Calculations on hexagonal cobalt(II) selenide (j: 0.44, double counting: fixed, kelvin: 600) with PBEsol+DMFT at 600 K with J = 0.44 eV and a fixed double counting, paramagnetic yield a band gap of the paramagnetic state from DMFT of 0.0 eV, a DMFT mass enhancement of 1.8, a DMFT-calculated electronic heat capacity coefficient per f.u. of 9.8 mJ/(mol K²), a maximum persistent local moment μ_loc (one Cartesian component, paramagnetic DMFT) of 0.5 μ_B and a largest DMFT instantaneous local moment m_inst along the spin quantisation axis of 1.40 μ_B.

With r²SCAN, we obtain for K2LiNbO4 [Pc] a net magnetic moment μ of 0.00 μB per atom.

With r2SCAN+rVV10, we obtain for NaC9 [Cmmm] a formation energy of 0.02 eV/atom.

With r2SCAN+D4, we obtain for Rh2TeBr4Cl [P-1] a volume per atom of 25.1 Å^3/atom.

Calculations on Na2PtO2 [Immm] with GGA-PBE yield a formation energy of -1.03 eV/atom.

Calculations on K2InCl3 [Cmmm] with a fit to the RPA's screening (on r2SCAN's bands) yield an inverse screening radius of 1.25 Å⁻¹.

With r2SCAN+U+rVV10, we obtain for Co2(AsO4)F [I41/amd] a formation energy of -1.60 eV/atom.

Calculations on CsAgCu2Se2 [P-31m] with GGA-PBE yield a calculated E_gap of 1.81 eV.

With r2SCAN+rVV10, we obtain for TlTmSe2 [R-3m] a density of 7.94 g/cm³ and a formation energy ΔE_cp relative to the most competing phases of -53 meV atom⁻¹.

With an optimally tuned hybrid (PBE-based), we obtain for BePO2N [Cc] a calculated difference between the minimum direct gap and the fundamental gap with the optimally tuned hybrid functional of 0.19 eV, a short-range HFX fraction α_SR (tuned) of 33.1 % and a quadratic spread of the Wannier function used to tune the functional of 4.50 Å².

Calculations on Na2WF8 [I422] (non-spin-polarized) with r²SCAN yield a volume per atom of 16.9 Å^3/atom.

Calculations on MnOF2 [Cc] with r²SCAN yield a formation energy of -2.33 eV/atom.

Calculations on ScCrF5 [Pmma] with r2SCAN+U+rVV10 yield a volume per atom of 13.7 Å^3/atom.

With r²SCAN, we obtain for BiW3O9 [P6/mmm] a volume per atom of 13.8 Å^3/atom.

Calculations on hcp nickel [P63/mmc] with GGA-PBE yield a net magnetic moment μ of 0.64 μB per atom. Experiment gives Ni (fcc, Fm-3m) a saturation moment per atom of 0.6 μB.

Calculations on CeRu3Si2 [P6/mmm] with r²SCAN yield a volume per atom of 16.1 Å^3/atom.

Calculations on CrBe2C2 [P63/mmc] with r²SCAN yield an elastic shear modulus of 208 GPa and an elastic modulus of 468 GPa.

Calculations on CdV2(P2O7)2 [P-1] with r2SCAN+U yield a formation energy of -2.46 eV/atom.

Calculations on antifluorite sodium telluride with r²SCAN yield an electronic dielectric permittivity ε_el (r2SCAN meta-GGA) of 3.89.

Calculations on NaIn4Br5 [Cmcm] with r2SCAN+rVV10 yield a net magnetic moment μ of 0.00 μB per atom.

With r²SCAN, we obtain for Co2AlB [Fm-3m] a density of 6.92 g/cm³, a formation energy ΔE_cp relative to the most competing phases of 359 meV atom⁻¹, a cohesive energy per atom of 4.86 eV/atom and a DOS at E_F of 0.30 per eV per atom.

Calculations on Tl2BaCa(PO4)2 [P-3m1] with HSE yield a formation energy of -2.42 eV/atom.

With r²SCAN, we obtain for Cu3ScS3 [C2/m] a formation energy of -0.91 eV/atom.

With r2SCAN+rVV10, we obtain for Bi3NF6 [Pbcm] a formation energy of -2.04 eV/atom.

With r²SCAN, we obtain for Na3FeO2 [Fmmm] a calculated E_gap of 0.69 eV.

With r2SCAN+U, we obtain for MnAlF5 [C2/c] a maximum local magnetic moment of 4.20 μ_B, a net magnetization of 0.00 T and an energy gain of the FM state over the most stable alternative spin configuration of -2 meV per magnetic atom. In experiments on MnAlF5 (phase not stated), the ordered moment is 4.05 μB (for Mn, 1.2 K).

Calculations on Cs2CdCrCl6 [I4/mmm] with r2SCAN+rVV10 yield a net magnetic moment μ of 0.40 μB per atom.

With r2SCAN+U, we obtain for MnScAlO4 [R3m] a volume per atom of 11.2 Å^3/atom.

Calculations on BiFe3O3(TeO3)3 [R3c] with r2SCAN+U yield a maximum local magnetic moment of 3.77 μ_B, a net magnetization of 0.00 T and an energy gain of the FM state over the most stable alternative spin configuration of -13 meV per magnetic atom.

With r²SCAN, we obtain for Li5Pt2 [R-3m] a volume per atom of 13.7 Å^3/atom.

With r²SCAN, we obtain for TiMnCuBe3 [P63mc] a volume per atom of 10.7 Å^3/atom.

With GGA-PBE, we obtain for LaFe3Co2 [P6/mmm] a net magnetic moment μ of 1.67 μB per atom.